Simulation summary

Q: What does HSE06 ΔSCF on r2SCAN geometries give for F on O's site next to La on Al's site in alpha-Al2O3 in R-3c (charge -1, atom: F with 2 Al at 1.81 to 2.03 Å, 4 O at 2.17 to 2.29 Å and 1 La at 2.33 Å, part of the defect) (remark: such values missed their lab check, which had only other elements)?
A: The ΔEB(F 1s) relative to F_O (q = +1) is -3.88 eV.

Q: What does RPBE//rev-vdW-DF2 give for Si2H6* → 2 SiH3* on mixed Co/Si-terminated CoSi(100) with 4.3 PF3/nm² preadsorbed (surface cell area 1.17 nm²) (remark: not checked against measurements)?
A: The ΔE of reaction with adsorbates at infinite separation is -0.21 eV.

Q: What does B3LYP-D4/C-PCM give for the transition state in the aqueous cleavage of the Si-H bond of SiH2(CH3)-H (a cluster model of hydrogen-rich SiC or SiCO) by HF (3 further explicit waters, etchant at 1 mol/L, direct path with no adduct; at this point: Si-F forms, Si-H breaks and 4 H transfers)?
A: The d(Si–H) for the bond to the leaving group is 1.622 Å, the imaginary frequency (absolute value) is 244 cm⁻¹, the Si···F distance for the bond being formed is 1.855 Å and the forming bond–leaving group bond angle is 172 degrees.

Q: What does rev-vdW-DF2 give for a cluster of 4 Zn atoms on Si(111) with each top Si atom bonded to one CH3 (most stable cluster geometry obtained, surface reaction not included) (remark: the same calculation in r2SCAN+rVV10 missed its lab check; may include a change of the surface itself)?
A: The detachment energy of one atom to an isolated adatom is 0.38 eV.

Q: What does rev-vdW-DF2 give for the reaction Mo(C6H6)2* → Mo(cyclo[CCHCHCHCHCH])(C6H6)* + H* on Mo(321) precovered with 10.8 O per nm² (surface cell area 1.67 nm²) (remark: this method missed its lab check on clean surfaces' barriers; the clean surface was searched harder than the layer; it binds differently on the clean surface)?
A: The change in transition-state energy from the clean surface, with both energies relative to the gas is 4.21 eV.

Q: What does r2SCAN+rVV10 give for the etch reaction FeCl2(s) + 2 HI(g) → FeI2(g) + 2 HCl(g) of FeCl2 in its bulk form in C2/m?
A: The overall reaction energy per removed atom is 1.96 eV.

Task: estimate the r²SCAN result for an O atom (bonded to 4 Zn; 2.89 Å from the defect) at an O vacancy (charge 0; the missing O was bonded to 1 Ga and 2 Zn; nearest metals Ga at 1.5 Å, Zn at 1.5 Å, Zn at 1.8 Å, Ga at 3.1 Å and Zn at 3.2 Å) in amorphous GaZnO_x (Ga/Zn = 1/5) (remark: such values missed their lab check; a learned potential made the glass).
Answer: ¹⁷O NMR quadrupolar coupling parameter C_Q 3.25 MHz and quadrupolar asymmetry parameter ηQ 0.27

Q: What does r2SCAN on r2SCAN+rVV10 geometries give for a C atom (in C2H6In; bonded to 3 H and In; one of 2 alike) of reacted InMe3 (split into C2H6In (on Ge) and CH3 (on Ge)) on germanium (100) surface in the 2×1 reconstruction with one hydrogen atom bonded to each dimer atom (coverage 0.78 × 10¹⁴ cm⁻²) (remark: other products may be lower)?
A: The initial-state Bader charge of C (no core hole) is -0.40 e, the atoms-in-molecules (AIM) charge on C with the core vacancy present and its charge counted is -1.22 e and the change in adsorbate Bader electron population from the ground state to the core-hole state (overestimates electron transfer) is 0.34.